Relaxed structures from a DFT study of Hf on Si's site near the interface of monoclinic HfO2(001) on amorphous SiO2

They can include metastable forms and reference structures, such as a clean host or a free molecule. Learned potentials proposed many of the starting structures, and made any amorphous part.

A periodic cell (Hf51O178Si38), relaxed in r2SCAN:
267
Lattice="11.4649 0 0 0.1224 11.5557 0 0 0 26.6217" pbc="T T T"
O 0.499 4.074 0.023
O 10.345 1.92 0.132
O 2.839 8.572 0.088
O 7.917 8.817 0.138
O 1.112 6.7 0.187
O 3.583 11.097 0.185
O 6.117 4.013 0.272
O 9.622 5.296 0.515
O 0.567 9.293 0.53
O 7.425 0.311 0.563
O 2.74 2.366 0.607
O 5.458 6.976 0.716
Hf 5.684 11.331 0.742
Hf 3.547 6.745 0.915
Hf 9.973 9.014 0.999
Hf 0.737 2.208 1.174
Hf 7.709 4.454 1.218
Hf 9.084 0.778 1.409
Hf 4.632 3.148 1.37
Hf 0.104 5.55 1.581
Hf 2.403 10.031 1.573
O 1.186 0.279 1.726
Hf 6.815 7.936 1.69
O 8.286 2.689 1.844
O 3.608 4.898 1.774
O 5.876 9.696 1.929
O 10.603 7.336 2
O 5.423 1.416 2.312
O 7.731 6.132 2.449
O 10.101 10.675 2.413
O 0.89 3.74 2.526
O 3.284 8.308 2.57
O 10.802 1.713 2.733
O 8.593 8.646 2.739
O 6.271 4.013 2.814
O 1.638 6.248 2.827
O 3.838 10.914 2.834
O 10.307 5.092 3.234
O 8.08 0.529 3.273
O 3.556 2.849 3.266
O 1.229 9.708 3.291
O 5.865 7.54 3.492
Hf 0.325 11.537 3.642
Hf 7.126 2.296 3.687
Hf 2.601 4.604 3.702
Hf 9.483 6.948 3.716
Hf 4.828 9.319 3.778
Hf 3.953 1.029 4.036
Hf 10.849 3.326 4.146
Hf 1.757 7.9 4.139
Hf 8.651 10.287 4.107
Hf 6.299 5.657 4.178
O 1.92 0.774 4.402
O 8.84 3.006 4.514
O 4.303 5.372 4.492
O 6.643 9.992 4.484
O 11.212 7.536 4.571
O 5.846 1.296 5.024
O 10.539 10.538 5.046
O 1.295 3.616 5.096
O 8.206 5.908 5.116
O 3.636 8.225 5.171
O 11.137 1.452 5.337
O 6.588 3.761 5.387
O 2.049 6.06 5.424
O 8.939 8.369 5.385
O 4.368 10.702 5.377
O 3.581 2.014 5.92
O 1.354 8.944 5.934
O 8.27 11.292 5.93
O 10.488 4.364 5.958
O 5.946 6.575 6.064
Hf 1.576 1.721 6.29
Hf 6.27 10.942 6.313
Hf 8.471 4.038 6.352
Hf 3.917 6.339 6.39
Hf 10.84 8.604 6.351
Hf 9.897 0.402 6.714
Hf 5.304 2.728 6.719
Hf 0.759 5.045 6.791
Hf 7.691 7.329 6.796
Hf 3.096 9.634 6.757
O 2.123 11.426 7.042
O 8.967 2.223 7.139
O 4.358 4.513 7.145
O 6.713 9.11 7.117
O 11.308 6.84 7.241
O 10.874 10.263 7.65
O 6.205 1.036 7.662
O 1.645 3.337 7.713
O 8.571 5.638 7.774
O 4 7.94 7.78
O 0.092 1.278 7.954
O 7.01 3.614 7.998
O 9.346 8.18 8.045
O 4.776 10.504 7.952
O 2.44 5.903 8.052
O 8.819 0.068 8.528
O 2 9.286 8.522
O 4.275 2.418 8.55
O 11.147 4.694 8.629
O 6.664 7.022 8.696
Hf 7.91 1.864 8.912
Hf 1.084 11.102 8.885
Hf 3.321 4.198 8.986
Hf 5.666 8.796 8.959
Hf 10.23 6.506 9.08
Hf 4.702 0.586 9.296
Hf 0.159 2.882 9.378
Hf 7.099 5.192 9.441
Hf 9.378 9.819 9.367
Hf 2.497 7.542 9.466
O 2.704 0.241 9.675
O 7.391 9.523 9.743
O 9.635 2.431 9.876
O 5.093 4.883 9.87
O 0.529 7.09 9.932
O 11.259 10.116 10.212
O 6.591 0.829 10.262
O 2.023 3.165 10.309
O 8.964 5.373 10.411
O 4.432 7.723 10.405
O 7.331 3.285 10.541
O 5.138 10.223 10.532
O 0.458 0.982 10.551
O 2.83 5.594 10.652
O 9.688 7.912 10.74
O 4.318 1.613 11.081
O 2.116 8.835 11.119
O 8.972 10.945 11.151
O 11.256 3.863 11.267
Hf 2.313 1.204 11.537
O 6.717 6.108 11.537
Hf 9.218 3.624 11.598
Hf 4.713 5.913 11.646
Hf 7.062 10.452 11.62
Hf 0.12 8.245 11.719
Hf 6.131 2.188 11.803
Hf 10.757 11.525 11.842
Hf 3.856 9.463 11.917
Hf 1.558 4.584 12.043
Hf 8.416 7.024 12.39
O 7.53 8.753 12.392
O 3.037 11.144 12.367
O 5.011 3.849 12.504
O 1.47 6.881 12.594
O 11.021 9.829 12.724
O 9.648 1.652 12.798
O 7.217 0.665 12.889
O 2.542 2.885 12.853
O 4.02 7.709 13.018
O 0.712 0.67 13.145
O 7.613 3.071 13.05
O 9.362 4.928 13.11
O 5.466 10.503 13.111
O 10.491 7.066 13.174
O 3.292 5.39 13.294
O 4.782 1.591 13.618
Si 8.26 1.706 13.649
Si 3.997 3.095 13.557
Si 2.725 6.886 13.611
O 0.485 4.774 13.668
Si 10.6 5.583 13.948
Si 5.045 0.048 14.263
O 1.628 9.849 14.28
O 8.095 6.933 14.377
Si 0.86 11.316 14.473
O 10.81 11.057 15.048
O 3.868 3.498 15.074
O 2.318 7.425 15.089
O 3.95 11.036 15.122
O 8.226 1.693 15.273
O 6.156 0.27 15.404
Si 1.622 8.821 15.549
O 8.971 9.146 15.54
O 10.441 5.416 15.554
O 1.547 0.448 15.722
Si 8.251 7.69 15.775
O 11.53 8.66 15.935
Si 10.365 9.804 15.99
Si 6.91 1.421 16.234
Si 2.914 11.152 16.34
O 6.022 2.782 16.413
O 6.796 7.888 16.427
Si 4.622 3.617 16.485
O 4.785 5.205 16.73
O 2.43 9.632 16.715
O 9.063 6.937 16.993
Si 10.29 5.892 17.088
O 10.261 10.364 17.487
O 3.431 0.362 17.601
O 3.583 3.019 17.557
O 0.177 6.623 17.599
O 4.593 7.769 17.629
O 7.234 0.841 17.707
Si 6.1 8.382 17.78
O 6.345 9.969 17.846
Si 4.236 6.203 17.89
O 2.657 6.056 18.098
O 10.065 4.707 18.217
Si 3.13 1.739 18.416
O 1.555 1.771 18.75
Si 7.069 11.132 18.709
Si 1.247 6.4 18.781
Si 10.101 10.619 19.058
O 5.026 5.708 19.212
O 6.641 7.791 19.206
O 10.798 0.397 19.448
O 8.506 10.732 19.362
O 4.046 1.781 19.732
Si 10.77 4.411 19.681
O 0.74 5.165 19.692
O 1.363 7.721 19.69
Si 0.421 1.503 19.88
O 10.774 9.399 19.893
O 6.001 11.428 19.88
O 11.032 2.86 20.026
Si 6.162 6.493 20.043
O 7.44 5.553 20.28
Si 0.739 8.946 20.511
O 1.832 10.153 20.474
Si 4.874 0.811 20.719
O 9.873 4.98 20.906
O 1.215 1.025 21.238
Si 8.388 5.081 21.499
O 5.462 6.826 21.48
O 3.844 11.531 21.525
O 5.889 1.696 21.607
Si 2.241 11.26 21.597
O 5.305 4.193 21.939
O 7.856 3.612 21.998
O 0.527 8.557 22.075
Si 6.377 3.038 22.336
Si 5.039 5.677 22.542
O 8.293 6.198 22.691
O 3.531 5.754 23.066
O 1.798 10.637 23.063
Si 0.757 9.397 23.435
O 6.337 2.677 23.932
O 5.985 5.805 23.85
Si 7.378 6.576 23.992
O 10.83 9.976 23.98
O 3.884 1.416 24.066
O 1.683 4.537 24.32
O 7.074 8.127 24.275
O 9.866 0.793 24.367
O 10.964 3.109 24.403
Si 3.184 5.093 24.515
O 8.272 10.33 24.499
O 1.3 8.424 24.604
Si 4.964 2.449 24.723
O 10.76 5.622 24.759
Si 9.754 10.81 24.831
O 4.134 3.824 24.873
Si 0.276 4.382 25.043
Si 10.848 1.731 25.196
O 8.14 5.995 25.304
Si 7.254 9.367 25.314
O 0.898 1.206 25.554
Hf 2.885 1.029 25.724
O 3.386 6.124 25.689
O 5.933 10.158 25.734
Si 9.677 6.239 25.783
O 10.1 7.762 26
O 5 1.735 26.232
Si 1.326 8.186 26.2
O 9.945 10.784 26.448

A periodic cell (Hf51O178Si38, charge -1, net moment 1 μB), relaxed in r2SCAN:
267
Lattice="11.4649 0 0 0.1224 11.5557 0 0 0 26.6217" pbc="T T T"
O 10.558 1.726 0.095
O 0.481 4.096 0.093
O 2.823 8.598 0.08
O 7.904 8.776 0.1
O 1.119 6.709 0.187
O 3.558 11.142 0.212
O 6.137 4.053 0.29
O 9.617 5.293 0.545
O 0.551 9.289 0.542
O 7.453 0.292 0.568
O 2.816 2.393 0.699
Hf 5.677 11.381 0.664
O 5.432 6.996 0.759
Hf 3.515 6.771 0.947
Hf 9.962 9.009 0.95
Hf 0.818 2.26 1.232
Hf 7.723 4.473 1.235
Hf 9.135 0.788 1.358
Hf 4.652 3.159 1.37
Hf 0.105 5.58 1.598
Hf 2.411 10.061 1.556
O 1.2 0.288 1.726
Hf 6.796 7.977 1.687
O 8.323 2.69 1.804
O 3.619 4.917 1.789
O 5.855 9.735 1.911
O 10.595 7.353 2.001
O 5.448 1.436 2.337
O 10.122 10.687 2.371
O 7.731 6.17 2.461
O 0.903 3.831 2.593
O 3.299 8.347 2.571
O 8.589 8.68 2.722
O 10.801 1.743 2.757
O 6.315 4.03 2.833
O 1.675 6.308 2.808
O 3.819 10.941 2.865
O 8.12 0.55 3.259
O 3.588 2.888 3.31
O 10.292 5.119 3.253
O 1.236 9.732 3.301
O 5.88 7.577 3.513
Hf 0.209 0.005 3.622
Hf 7.14 2.29 3.667
Hf 2.61 4.635 3.701
Hf 9.475 6.976 3.704
Hf 4.833 9.354 3.766
Hf 3.965 1.053 4.035
Hf 10.856 3.349 4.149
Hf 1.765 7.938 4.129
Hf 8.661 10.313 4.077
Hf 6.312 5.684 4.172
O 1.92 0.817 4.399
O 8.842 3.029 4.513
O 4.317 5.415 4.493
O 6.653 10.03 4.474
O 11.216 7.56 4.564
O 5.865 1.315 5.032
O 10.542 10.556 5.032
O 1.306 3.632 5.127
O 8.211 5.928 5.126
O 3.64 8.249 5.173
O 11.14 1.471 5.349
O 6.588 3.784 5.397
O 2.051 6.076 5.42
O 8.939 8.387 5.38
O 4.379 10.722 5.387
O 3.592 2.013 5.941
O 1.358 8.96 5.944
O 8.28 11.311 5.923
O 10.49 4.378 5.972
O 5.954 6.592 6.076
Hf 1.582 1.739 6.284
Hf 8.473 4.053 6.341
Hf 10.845 8.617 6.335
Hf 6.284 10.961 6.302
Hf 3.925 6.357 6.378
Hf 9.903 0.416 6.698
Hf 5.313 2.745 6.712
Hf 3.105 9.65 6.75
Hf 0.768 5.056 6.785
Hf 7.699 7.344 6.788
O 2.122 11.437 7.04
O 8.967 2.235 7.138
O 4.353 4.526 7.142
O 6.719 9.125 7.117
O 11.306 6.852 7.237
O 10.877 10.278 7.643
O 6.212 1.051 7.665
O 1.652 3.352 7.728
O 8.575 5.652 7.779
O 4.005 7.956 7.782
O 0.097 1.293 7.958
O 7.015 3.628 8.001
O 9.35 8.194 8.044
O 4.782 10.519 7.955
O 2.442 5.92 8.051
O 8.82 0.078 8.525
O 2.008 9.3 8.525
O 4.288 2.435 8.56
O 11.152 4.706 8.635
O 6.668 7.034 8.701
Hf 7.912 1.873 8.901
Hf 5.669 8.807 8.95
Hf 1.086 11.113 8.874
Hf 3.321 4.207 8.976
Hf 10.232 6.514 9.069
Hf 4.707 0.597 9.288
Hf 0.165 2.892 9.373
Hf 7.103 5.203 9.432
Hf 9.381 9.834 9.353
Hf 2.499 7.554 9.455
O 2.707 0.252 9.672
O 7.396 9.53 9.741
O 9.639 2.437 9.874
O 5.095 4.896 9.867
O 0.531 7.103 9.925
O 11.259 10.122 10.206
O 6.595 0.832 10.26
O 2.027 3.169 10.314
O 8.962 5.38 10.414
O 4.43 7.73 10.406
O 7.331 3.291 10.539
O 5.141 10.226 10.529
O 0.461 0.987 10.551
O 2.829 5.597 10.647
O 9.691 7.911 10.742
O 4.321 1.611 11.085
O 2.113 8.841 11.121
O 8.973 10.951 11.148
O 11.257 3.869 11.268
Hf 2.317 1.204 11.53
O 6.716 6.114 11.539
Hf 9.218 3.626 11.588
Hf 4.713 5.919 11.634
Hf 7.065 10.451 11.612
Hf 0.12 8.245 11.712
Hf 6.135 2.189 11.796
Hf 10.758 11.528 11.833
Hf 3.855 9.463 11.909
Hf 1.562 4.583 12.035
Hf 8.42 7.021 12.378
O 7.538 8.754 12.391
O 3.036 11.145 12.368
O 5.012 3.847 12.499
O 1.468 6.88 12.585
O 11.02 9.831 12.718
O 9.649 1.651 12.797
O 7.216 0.664 12.886
O 2.542 2.882 12.853
O 7.614 3.07 13.049
O 4.014 7.717 13.022
O 0.706 0.662 13.148
O 9.365 4.926 13.1
O 5.467 10.495 13.105
O 10.492 7.066 13.183
O 3.295 5.392 13.286
Si 3.999 3.09 13.548
O 4.784 1.587 13.618
Si 8.26 1.704 13.643
Si 2.722 6.885 13.602
O 0.492 4.776 13.669
Si 10.6 5.576 13.942
Si 5.039 0.041 14.252
O 1.616 9.829 14.275
O 8.08 6.911 14.367
Si 0.846 11.296 14.465
O 10.797 11.036 15.043
O 3.872 3.496 15.065
O 2.307 7.407 15.085
O 3.938 11.032 15.106
O 8.219 1.682 15.268
O 6.151 0.249 15.397
O 10.416 5.379 15.543
Si 1.612 8.803 15.544
O 8.959 9.118 15.524
O 1.53 0.423 15.72
Si 8.24 7.663 15.765
O 11.522 8.644 15.939
Si 10.349 9.781 15.981
Si 6.905 1.398 16.227
Si 2.906 11.133 16.328
O 6.014 2.756 16.415
O 6.787 7.853 16.427
Si 4.617 3.596 16.48
O 4.79 5.18 16.737
O 2.432 9.61 16.704
O 9.058 6.915 16.983
Si 10.274 5.857 17.076
O 3.564 2.995 17.538
O 10.224 10.34 17.473
O 3.426 0.34 17.587
O 0.175 6.572 17.57
O 4.58 7.737 17.63
O 7.234 0.808 17.694
Si 6.09 8.347 17.78
O 6.337 9.934 17.835
Si 4.225 6.17 17.896
O 2.647 6.005 18.095
O 10.036 4.682 18.212
Si 3.11 1.716 18.399
O 1.532 1.742 18.715
Si 7.056 11.102 18.698
Si 1.232 6.355 18.767
Si 10.081 10.582 19.049
O 5.011 5.68 19.219
O 6.627 7.757 19.207
O 10.777 0.361 19.425
O 8.486 10.697 19.359
O 4.022 1.763 19.715
Si 10.74 4.372 19.677
O 0.707 5.133 19.685
O 1.348 7.684 19.656
Si 0.406 1.464 19.856
O 10.753 9.354 19.865
O 5.978 11.407 19.851
O 11.014 2.82 19.998
Si 6.147 6.463 20.055
O 7.423 5.522 20.291
O 1.808 10.119 20.402
Si 0.724 8.906 20.486
Si 4.851 0.787 20.697
O 9.837 4.911 20.908
O 1.208 0.982 21.199
Si 8.359 5.039 21.52
O 5.444 6.798 21.486
O 3.829 11.492 21.489
O 5.866 1.669 21.579
Si 2.225 11.206 21.55
O 5.244 4.16 21.912
O 7.793 3.591 22.034
O 0.511 8.499 22.04
Si 6.306 3.007 22.35
Si 5.018 5.64 22.544
O 8.297 6.173 22.696
O 1.803 10.534 22.971
O 3.527 5.752 23.096
Si 0.711 9.377 23.397
O 6 5.723 23.826
O 10.745 9.954 23.843
O 6.211 2.62 23.923
Si 7.368 6.529 23.998
O 3.679 1.523 24.152
O 7.011 8.069 24.272
O 9.755 0.792 24.371
O 11.227 2.908 24.447
O 1.697 4.599 24.402
O 8.216 10.272 24.429
Si 3.2 5.133 24.574
O 1.234 8.433 24.601
Si 9.695 10.784 24.747
Si 4.859 2.444 24.782
O 10.689 5.436 24.759
O 4.157 3.887 24.977
O 0.834 0.497 25.069
Si 11.012 1.47 25.137
Si 0.302 4.282 25.093
O 8.129 5.963 25.313
Si 7.223 9.327 25.287
O 3.417 6.212 25.698
O 5.917 10.14 25.718
Hf 2.632 1.036 25.775
Si 9.677 6.174 25.776
O 10.118 7.696 25.976
Si 1.313 8.2 26.195
O 5.059 1.732 26.258
O 9.902 10.7 26.364

A periodic cell (Hf51O178Si38), relaxed in r2SCAN:
267
Lattice="11.4649 0 0 0.1224 11.5557 0 0 0 26.6217" pbc="T T T"
O 0.433 4.039 0.011
O 3.479 11.2 0.024
O 10.309 1.823 0.077
O 7.903 8.824 0.135
O 1.208 6.631 0.241
O 7.338 0.3 0.545
O 0.572 9.221 0.47
O 2.77 2.41 0.594
O 9.577 5.192 0.567
Hf 5.576 11.289 0.611
O 5.53 6.806 0.689
Hf 3.575 6.715 0.844
Hf 9.964 8.976 0.982
Hf 0.755 2.158 1.102
Hf 7.606 4.495 1.086
Hf 9.033 0.752 1.342
Hf 2.394 10.057 1.441
Hf 4.384 3.126 1.536
Hf 0.095 5.502 1.59
O 1.151 0.247 1.7
O 8.202 2.754 1.704
Hf 6.802 7.926 1.659
O 5.781 9.639 1.829
O 3.554 4.953 1.865
O 10.592 7.3 1.985
O 5.323 1.421 2.271
O 7.725 6.08 2.394
O 10.042 10.662 2.376
O 0.886 3.711 2.513
O 3.251 8.282 2.487
O 10.764 1.7 2.68
O 6.188 4.046 2.653
O 8.561 8.614 2.713
O 3.801 10.903 2.756
O 1.539 6.236 2.895
O 8.047 0.564 3.226
O 1.212 9.707 3.209
O 3.483 2.852 3.332
O 10.311 5.084 3.253
O 5.844 7.53 3.446
Hf 7.077 2.314 3.607
Hf 0.298 11.526 3.597
Hf 9.473 6.93 3.702
Hf 4.782 9.301 3.712
Hf 2.515 4.655 3.771
Hf 3.917 0.974 4.037
Hf 10.82 3.294 4.111
Hf 6.262 5.652 4.144
Hf 1.715 7.936 4.093
Hf 8.615 10.293 4.067
O 1.886 0.759 4.381
O 8.791 3.018 4.438
O 6.599 10.004 4.413
O 4.275 5.367 4.491
O 11.18 7.557 4.554
O 5.824 1.306 4.967
O 10.505 10.537 5.005
O 1.251 3.609 5.106
O 8.171 5.907 5.076
O 3.601 8.231 5.122
O 11.107 1.448 5.308
O 6.543 3.766 5.301
O 4.332 10.709 5.318
O 2.025 6.054 5.435
O 8.908 8.375 5.361
O 3.556 1.986 5.916
O 10.45 4.344 5.943
O 1.324 8.964 5.897
O 8.239 11.286 5.887
O 5.925 6.586 6.022
Hf 1.541 1.722 6.282
Hf 8.441 4.044 6.306
Hf 10.809 8.614 6.334
Hf 6.242 10.947 6.271
Hf 3.896 6.345 6.381
Hf 9.866 0.404 6.686
Hf 5.276 2.735 6.689
Hf 3.065 9.638 6.731
Hf 0.716 5.041 6.794
Hf 7.666 7.336 6.771
O 2.097 11.428 7.019
O 8.927 2.223 7.089
O 4.343 4.523 7.128
O 6.688 9.122 7.079
O 11.281 6.848 7.22
O 6.18 1.042 7.617
O 10.851 10.274 7.624
O 1.626 3.339 7.708
O 8.548 5.643 7.737
O 3.982 7.954 7.75
O 0.066 1.287 7.933
O 4.752 10.518 7.912
O 6.987 3.627 7.954
O 2.426 5.909 8.048
O 9.324 8.192 8.03
O 8.797 0.083 8.501
O 4.271 2.439 8.53
O 1.982 9.294 8.497
O 11.13 4.709 8.62
O 6.646 7.036 8.668
Hf 7.897 1.883 8.889
Hf 5.652 8.816 8.937
Hf 1.07 11.116 8.872
Hf 3.313 4.214 8.985
Hf 10.212 6.525 9.073
Hf 4.685 0.602 9.273
Hf 0.144 2.894 9.376
Hf 7.092 5.205 9.418
Hf 9.366 9.837 9.357
Hf 2.487 7.553 9.458
O 2.686 0.273 9.646
O 7.377 9.542 9.721
O 9.614 2.461 9.852
O 5.09 4.904 9.862
O 0.515 7.104 9.915
O 6.579 0.856 10.232
O 11.249 10.135 10.193
O 2.013 3.186 10.304
O 8.955 5.379 10.376
O 4.428 7.746 10.379
O 0.445 1.002 10.539
O 7.316 3.312 10.516
O 5.124 10.249 10.502
O 2.83 5.613 10.648
O 9.675 7.927 10.737
O 4.309 1.637 11.058
O 2.112 8.845 11.102
O 8.969 10.968 11.131
O 11.246 3.882 11.259
Hf 2.305 1.234 11.53
Hf 9.209 3.666 11.594
Hf 4.719 5.932 11.649
O 6.723 6.142 11.554
Hf 7.051 10.49 11.596
Hf 0.114 8.255 11.712
Hf 6.118 2.217 11.788
Hf 10.755 11.544 11.845
Hf 3.855 9.481 11.9
Hf 1.555 4.604 12.05
O 3.028 11.161 12.325
Hf 8.411 7.08 12.447
O 7.515 8.799 12.388
O 5.009 3.879 12.509
O 1.471 6.889 12.583
O 11.018 9.84 12.706
O 9.647 1.676 12.776
O 7.214 0.697 12.86
O 2.552 2.911 12.857
O 7.615 3.098 13.026
O 4.021 7.719 12.994
O 0.73 0.703 13.131
O 9.349 4.969 13.131
O 5.458 10.541 13.085
O 10.499 7.089 13.167
O 3.289 5.408 13.302
O 4.794 1.624 13.607
Si 8.26 1.732 13.631
Si 4.001 3.128 13.581
Si 2.724 6.908 13.606
O 0.467 4.783 13.659
Si 10.601 5.617 13.971
Si 5.061 0.079 14.256
O 1.645 9.895 14.269
O 8.164 7.072 14.442
Si 0.894 11.369 14.478
O 10.834 11.118 15.02
O 3.881 3.509 15.106
O 2.317 7.467 15.072
O 3.96 11.082 15.108
O 8.235 1.716 15.25
O 6.184 0.281 15.387
Si 1.641 8.872 15.546
O 10.507 5.499 15.585
O 1.581 0.489 15.731
O 9 9.268 15.709
Si 8.319 7.782 15.875
O 11.55 8.736 15.94
Si 10.429 9.92 16.058
Si 6.934 1.429 16.234
O 6.044 2.788 16.409
Si 2.953 11.194 16.358
Si 4.639 3.616 16.528
O 6.863 7.929 16.536
O 2.473 9.666 16.702
O 4.802 5.205 16.779
Si 10.395 5.972 17.138
O 9.146 6.993 17.052
O 10.484 10.57 17.518
O 3.507 0.37 17.614
O 3.643 2.998 17.625
O 0.27 6.737 17.629
O 7.282 0.849 17.695
O 4.646 7.781 17.686
Si 4.275 6.215 17.944
Si 6.138 8.417 17.879
O 6.37 10.005 17.96
O 2.7 6.085 18.166
O 10.204 4.788 18.274
Si 3.253 1.708 18.52
Si 1.325 6.583 18.847
Si 7.177 11.17 18.757
O 1.706 1.712 18.928
Si 10.256 10.743 19.106
O 5.073 5.714 19.262
O 6.655 7.82 19.314
O 8.641 10.764 19.321
O 10.857 0.537 19.608
O 1.557 7.961 19.638
O 4.249 1.758 19.779
Si 10.891 4.516 19.761
O 0.759 5.434 19.838
O 10.921 9.505 19.896
O 6.24 11.515 20.013
Si 0.564 1.558 20.08
O 11.27 2.996 20.098
Si 6.181 6.504 20.12
O 7.465 5.578 20.368
Si 0.886 9.105 20.583
Si 4.974 0.756 20.833
O 1.858 10.351 20.81
O 9.9 4.983 20.967
O 1.276 1.154 21.481
Si 8.414 5.015 21.542
O 3.968 11.407 21.512
O 5.453 6.801 21.562
O 5.865 1.629 21.895
O 7.9 3.516 21.954
O 5.382 4.172 21.989
O 0.518 8.425 22.031
Si 2.37 11.461 22.089
Si 6.431 3.016 22.43
Si 5.022 5.629 22.584
O 8.264 6.032 22.829
O 3.5 5.59 23.084
O 1.664 10.449 23.28
Si 0.677 9.191 23.438
O 2.844 0.85 23.497
O 5.889 5.782 23.959
O 10.692 9.66 24.005
O 6.533 2.917 24.076
Si 7.332 6.471 24.079
O 10.044 0.617 24.288
O 1.605 4.425 24.31
O 7.145 8.042 24.315
O 10.867 3.04 24.384
Si 3.131 4.871 24.489
O 8.218 10.353 24.497
O 1.189 8.14 24.579
O 3.98 3.433 24.732
O 10.666 5.54 24.775
Si 9.759 10.685 24.789
Si 0.188 4.298 25.029
Si 10.885 1.645 25.163
Hf 2.986 1.158 25.343
Si 5.475 2.95 25.265
Si 7.25 9.335 25.295
O 8.026 5.848 25.447
O 0.961 1.342 25.638
O 3.469 5.777 25.739
O 5.878 10.053 25.686
Si 9.61 6.133 25.833
O 5.046 1.507 25.896
O 10.016 7.646 26.048
Si 1.339 8.093 26.167
O 9.911 10.719 26.421
O 5.948 3.788 26.599
O 2.874 8.518 26.593
